Calculated properties

* Mg-doped stepped Ru(10-15) (one substitutional dopant in the top plane): RPBE on rescaled rev-vdW-DF2 geometries (remark: the same calculation in rev-vdW-DF2 missed its lab check on pure metals) formation energy of substitutional Mg on the Ru site (referenced to the elemental solids) -1.19 eV, ΔE_seg (this site minus the equivalent site at 3.9 Å depth) -1.63 eV
* sinoite (disilicon dinitride oxide), Cr_{Si} center, charge 0, spin 1, about C1 symmetry, nucleus: Si with 1 O at 1.62 Å and 3 N at 1.71 to 1.73 Å, 2.98 Å from the atom with the most spin, mean of 3 alike: DD-PBE0 on HSE06 geometries (remark: the isotropic part lacks core polarization) ²⁹Si a_iso -9.41 MHz, b(²⁹Si) (A∥ = a + 2b) -0.98 MHz